First-principles data

Formula, Case, Functional, Remark, "E_HOMO − E_HOMO(polar Pca2_1 film), anion-aligned [eV]", "CBM relative to the polar Pca21 film's CBM, anion-aligned [eV]"
P21/c monoclinic phase of HfO2 with Ti dopants occupying 6.25% of cation sites, "clamped to the polar phase's (001) plane at +2% biaxial strain, in its own lowest orientation, one quasi-random Hf30Ti2O64 cell", HSE06 on r²SCAN+rVV10 geometries, not checked against measurements, 0.11, 0.02
Lu-doped Pbcn HfO2 (6.25 cat.% Lu) with compensating O vacancies on 1.56% of O sites, "clamped to the polar phase's (001) plane at -2% biaxial strain, in its own lowest orientation, one quasi-random Hf30Lu2O63 cell", HSE06 on r²SCAN+rVV10 geometries, not checked against measurements, -0.35, -0.07
monoclinic (P21/c) HfO2 with Y on 6.25% of the cation sites and Nb on 6.25% of the cation sites, "clamped to the polar phase's (001) plane at -2% biaxial strain, in its own lowest orientation, one quasi-random Hf28Y2Nb2O64 cell", HSE06 on r²SCAN+rVV10 geometries, not checked against measurements, -0.08, -0.07
"tetragonal ZrO2:Sn (P42/nmc, Sn at 6.25% of cations)", "clamped to the polar phase's (111) plane at +2% biaxial strain, in its own lowest orientation, one quasi-random Zr30Sn2O64 cell", HSE06 on r²SCAN+rVV10 geometries, "not checked against measurements; the tetragonal cell is distorted, and is tetragonal only on average", -0.12, 0.25
"Gd-doped, O-deficient tetragonal HfO2 (P42/nmc) with Gd on 6.25% of cation sites and compensating vacancies on 1.56% of O sites", "clamped to the polar phase's (001) plane at 0% biaxial strain, in its own lowest orientation, one quasi-random Hf30Gd2O63 cell", HSE06 on r²SCAN+rVV10 geometries, "not checked against measurements; the tetragonal cell is distorted, and is tetragonal only on average; 4f levels left out", -0.03, 0.96
tetragonal (P42/nmc) ZrO2 with Ba on 6.25% of the cation sites and compensating vacancies on 3.12% of the O sites, "clamped to the polar phase's (001) plane at -2% biaxial strain, in its own lowest orientation, one quasi-random Zr30Ba2O62 cell", HSE06 on r²SCAN+rVV10 geometries, "not checked against measurements; the tetragonal cell is distorted, and is tetragonal only on average", 0.02, 0.11
polar orthorhombic (Pca21) HfO2 with Sc on 6.25% of the cation sites and compensating vacancies on 1.56% of the O sites, "clamped to the polar phase's (111) plane at -2% biaxial strain, in its own lowest orientation, one quasi-random Hf30Sc2O63 cell", HSE06 on r²SCAN+rVV10 geometries, not checked against measurements, 0.00, 0.01
"Hf0.5Zr0.5O2, tetragonal, S.G. P42/nmc, N on 3.12% of anion sites, compensating O vacancies on 1.56% of O sites", "clamped to the polar phase's (111) plane at 0% biaxial strain, in its own lowest orientation, one quasi-random Hf16Zr16O61N2 cell", HSE06 on r²SCAN+rVV10 geometries, not checked against measurements, 0.14, 0.67
"monoclinic Hf0.5Zr0.5O2, space group P21/c, doped with barium (3.12% of cation sites) and containing 1.56% compensating oxygen vacancies", "clamped to the polar phase's (001) plane at +2% biaxial strain, in its own lowest orientation, one quasi-random Zr16Hf15BaO63 cell", HSE06 on r²SCAN+rVV10 geometries, not checked against measurements, 0.04, 0.21
"monoclinic Hf0.5Zr0.5O2, space group P21/c, doped with scandium (12.5% of cation sites) and containing 3.12% compensating oxygen vacancies", "clamped to the polar phase's (001) plane at 0% biaxial strain, in its own lowest orientation, one quasi-random Hf14Zr14Sc4O62 cell", HSE06 on r²SCAN+rVV10 geometries, not checked against measurements, -0.06, -0.22
"Ca-doped, O-deficient tetragonal HfO2 (P42/nmc) with Ca on 6.25% of cation sites and compensating vacancies on 3.12% of O sites", "clamped to the polar phase's (111) plane at +2% biaxial strain, in its own lowest orientation, one quasi-random Hf30Ca2O62 cell", HSE06 on r²SCAN+rVV10 geometries, "not checked against measurements; the tetragonal cell is distorted, and is tetragonal only on average", 0.04, 0.68
Ti-doped orthorhombic Pbcn HfO2 with 12.5% of cation sites doped, "clamped to the polar phase's (001) plane at 0% biaxial strain, in its own lowest orientation, one quasi-random Hf28Ti4O64 cell", HSE06 on r²SCAN+rVV10 geometries, not checked against measurements, -0.28, -0.02
"Pca2₁ HfO2 with 12.5% Sc on cation sites, compensated by vacancies on 3.12% of O sites", "clamped to the polar phase's (001) plane at +2% biaxial strain, in its own lowest orientation, one quasi-random Hf28Sc4O62 cell", HSE06 on r²SCAN+rVV10 geometries, not checked against measurements, -0.02, -0.03
"ZrO2 (monoclinic, P21/c)", "clamped to the polar phase's (011) plane at +1% biaxial strain, in its own lowest orientation", HSE06 on r²SCAN+rVV10 geometries, not checked against measurements, -0.12, -0.26
P21/c monoclinic phase of Hf0.5Zr0.5O2 with Ce dopants occupying 12.5% of cation sites, "clamped to the polar phase's (001) plane at -2% biaxial strain, in its own lowest orientation, one quasi-random Hf14Zr14Ce4O64 cell", HSE06 on r²SCAN+rVV10 geometries, not checked against measurements; the monoclinic phase is strongly distorted, -0.18, -0.01
"m-phase Hf0.5Zr0.5O2 (P21/c), uncompensated V_O site fraction 1.56%", "clamped to the polar phase's (001) plane at 0% biaxial strain, in its own lowest orientation, one quasi-random Hf16Zr16O63 cell", HSE06 on r²SCAN+rVV10 geometries, not checked against measurements, -0.06, -0.09
"ZrO2 (polar orthorhombic, No. 29) doped with Al and Ta on 6.25% and 6.25% of the cation sites respectively", "clamped to the polar phase's (001) plane at -2% biaxial strain, in its own lowest orientation, one quasi-random Zr28Al2Ta2O64 cell", HSE06 on r²SCAN+rVV10 geometries, not checked against measurements, -0.05, -0.02
polar orthorhombic (Pca21) HfO2 with Be on 3.12% of the cation sites and compensating vacancies on 1.56% of the O sites, "clamped to the polar phase's (001) plane at 0% biaxial strain, in its own lowest orientation, one quasi-random Hf31BeO63 cell", HSE06 on r²SCAN+rVV10 geometries, not checked against measurements, 0.00, 0.00
"orthorhombic antipolar ZrO2 (space group No. 61, Pbca) containing gallium on 6.25% of its cation sites and charge-balancing oxygen vacancies on 1.56% of its O sites", "clamped to the polar phase's (001) plane at +3% biaxial strain, in its own lowest orientation, one quasi-random Zr30Ga2O63 cell", HSE06 on r²SCAN+rVV10 geometries, not checked against measurements; the polar phase is strongly distorted, 0.03, 0.15
"m-phase Hf0.5Zr0.5O2 (P21/c), uncompensated V_O site fraction 3.12%", "clamped to the polar phase's (111) plane at +2% biaxial strain, in its own lowest orientation, one quasi-random Hf16Zr16O62 cell", HSE06 on r²SCAN+rVV10 geometries, not checked against measurements, 0.40, 0.05